GaAg3Ca4 (P4/mmm) by r2SCAN → modulus of elasticity in shear 20.2 GPa, E-modulus 52.0 GPa, ν 0.29, mass per unit volume 4.63 g/cm3, K 40.9 GPa, universal anisotropy 0.37
AlZnAg (Imm2) by r2SCAN → volume 16 Å3/atom
Ga2CdCl8 (C2/m) by r2SCAN+rVV10 → energy above the hull (EAH) 9 meV atom⁻¹, crystal binding energy relative to isolated atoms 3.02 eV/atom, mass per unit volume 3.04 g/cm3
Ca6P3F (Cmc2_1) by r2SCAN+rVV10 → d_NN(Ca–F) 2.31 angstrom, d_NN(Ca–P) 2.84 angstrom